When AlGaCu2Ca [Imm2, No. 44] is calculated with DFT-r2SCAN, the ρλ product along the least favorable axis is 10.4 ×10⁻¹⁶ Ω m².
We ran DFT-r2SCAN on Sn4ZnMn [I4/mcm, No. 140] and found that its ρλ product along the least favorable axis is 20.0 ×10⁻¹⁶ Ω m².